DFT results

We ran r2SCAN on Cd6TeS3Se2 in Cm and found that its alloy formation enthalpy from the Cm parent compounds Cd3S2Se and Cd3Te2Se is 10.74 meV per atom.